Simulation summary

Within DD-RSH-CAM, Zn on As's site in As2Se3 [C2/m] (on the 4i site with 6 Se neighbours at a mean 2.68 Å) is found to have a distance from the Zn atom to its nearest neighbour, Se (charge -1) of 2.49 Å and a displacement of the Zn atom from the lattice site (charge -1) of 0.53 Å.
A Zn-for-Sb substitution (ZnSb) in orthorhombic Sb₂Se₃ (Wyckoff position 4c, coordinated by 6 Se at an average distance of 2.95 Å) was studied in HSE06, where its distance from the Zn atom to its nearest neighbour, Se (charge +1) equals 2.39 Å, its displacement of the Zn atom from the lattice site (charge +1) equals 0.75 Å, its distance from the Zn atom to its nearest neighbour, Se (charge -1) equals 2.47 Å and its displacement of the Zn atom from the lattice site (charge -1) equals 0.84 Å.